| Compound | Symmetry | Case | Method | Remark | Result |
|---|---|---|---|---|---|
| HfZr₄In | Cmmm | - | vdW-DF3-opt2 | - | formation enthalpy -0.14 eV per atom |
| Fe2RhMn3Ni2 | R3m | - | PET-OMat-S (machine-learned potential) | - | Voigt–Reuss–Hill shear modulus 87.34 GPa; Hill-averaged Young's modulus 209.7 GPa; elastic stiffness constant C11 255.7 GPa; elastic stiffness constant C12 48.09 GPa; elastic stiffness constant C13 32.05 GPa; elastic stiffness constant C33 316.6 GPa |
| MgGa₂GeO₆ | R-3 | - | HSE06 | - | theoretical band gap Eg 5.32 eV |
| Pb₂TiRuO₆ | P4/mmm | - | r2SCAN+SOC | - | DOS within ~0.2 eV of EF 0.139 states/eV per atom; maximum site-projected spin moment 1.396 μ_B; largest orbital moment magnitude on any atom 0.012 μ_B |
| YZn4In | Cmmm | - | GGA-PBEsol | - | formation enthalpy -0.26 eV per atom |
| InGaNAs | Pmm2 | - | PET-OMAD-S (machine-learned potential) | - | formation enthalpy -0.07 eV per atom |
| LiIn₅S₄Se₄ | P-42m | - | GGA-PBEsol | - | Voigt–Reuss–Hill shear modulus 15.47 GPa; Hill-averaged Young's modulus 39.34 GPa; elastic stiffness constant C11 46.72 GPa; elastic stiffness constant C12 32.48 GPa; elastic stiffness constant C13 19.86 GPa |
| Pb4V3O10 | I4/mmm | - | GGA-PBEsol | doubtful | formation enthalpy -1.87 eV per atom |
| MgCu2HfTe4 | I-42m | - | r²SCAN | - | bulk modulus B 49 GPa |
| Cu₂SiS₂Te | Imm2 | - | GGA-PBEsol | - | transverse elastic wave velocity in the polycrystal 2.630 km s⁻¹; Debye characteristic temperature from elastic data 324.2 K |
| Pd₃Cu₃Au₂ | Cmmm | -1% (001) biaxial strain | GGA-PBEsol | - | volume 13.9 A^3/atom |
| Ni₈Zn | I4/mmm | +2% strain along the [110] axis, no transverse cell relaxation | PET-OMat-S (machine-learned potential) | - | E_strained − E_unstrained 3.367 meV per atom; uniaxial stress (+ tensile, − compressive) 4.811 GPa |
| Ta₂Cr₂AlC₃ | P6₃/mmc | +1% (0001) biaxial strain | LDA | - | DOS within ~0.4 eV of EF 0.564 states/eV per atom; spin polarization ratio near the Fermi energy 5.50 %; maximum site-projected spin moment 0.526 μ_B |
| Sr₂HfPbO₆ | R3 | - | LDA | - | theoretical direct gap Eg,dir 2.804 eV |
| LaScAl₂O₆ | P-3m1 | +1.5% strain along the [11-20] axis, no transverse cell relaxation | GW (G0W0 from r2SCAN) | - | strong optical absorption onset E_onset at 10 μm⁻¹ 5.879 eV; reflectance at 589 nm 9.628 %; n(589 nm) 1.900; 589 nm extinction coefficient 0.000; n(193 nm) 2.530; 193 nm extinction coefficient 0.259 |
| SnSi₆C₇ | Imm2 | - | GGA-PBEsol | - | formation enthalpy -0.08 eV per atom |
| HfTi₄N | C2/c | +3.6% (010) biaxial strain | r²SCAN | - | volume 16.5 A^3/atom |
| Cs₂PbClI₃ | Immm | - | rSCAN | - | harmonic average of the effective mass of holes over crystal directions 0.331 m₀ |
| MgLaPd₄In₂ | R-3m | - | MACE-MPA-0 (machine-learned potential) | - | formation enthalpy -0.70 eV per atom |
| AgLi₂InF₆ | R3 | - | r²SCAN | - | volume 11.9 A^3/atom |
| K4Na2PBi | P-6m2 | on the lattice of K4Na2AsBi | HSE06 | - | theoretical band gap Eg 0.42 eV |
| SbSe | Imm2 | -4.5% biaxial strain in the (010) plane | TM | - | DOS within ~0.2 eV of EF 0.110 states/eV per atom |
| NaHg₂GaS₄ | I-42m | +2.25% (001) biaxial strain | GGA-PBEsol | - | volume 24.2 A^3/atom |
| HfPt₂S₃Se₃ | P3m1 | - | r2SCAN+D3(BJ) | - | formation enthalpy -0.83 eV per atom |